Calculated properties

At the r2SCAN molecular dynamics level, one impact of a neutral 25 eV He atom on surface obtained by adding 13.5 F atoms per nm² to pristine Si(100) with tilted dimers in p(2×2) order (normal incidence, impact parameters 0.72 Å to F (1.0 Å above the surface) and 1.81 Å to Si (0.2 Å below), slab at 0 K, depth measured from the topmost host atom, positive inward) (remark: one trajectory, not a mean) shows a kinetic energy of the projectile (at 0.4 fs) of 24.99 eV, a kinetic energy of the projectile (at 2.2 fs) of 24.92 eV, a kinetic energy of the projectile (at 4.1 fs) of 23.99 eV, a kinetic energy of the projectile (at 6 fs) of 17.84 eV, a kinetic energy of the projectile (at 8.6 fs) of 16.60 eV and a kinetic energy of the projectile (at 10.8 fs) of 20.24 eV.
According to r2SCAN molecular dynamics, one impact of a neutral 25 eV F atom on single MoS2 sheet (projectile launched perpendicular to the surface, aimed to miss one top-layer sulfur atom by 1.44 Å and another by 1.89 Å, 0 K target, depths taken from the highest host atom, negative above it) (remark: one trajectory, not a mean) has a kinetic energy of the projectile (at 25.6 fs) of 17.26 eV, a kinetic energy of the projectile (at 34.8 fs) of 16.83 eV, a kinetic energy of the projectile (at 45.3 fs) of 13.60 eV, a kinetic energy of the projectile (at 60.6 fs) of 15.28 eV and a kinetic energy of the projectile (at 70.8 fs) of 14.86 eV.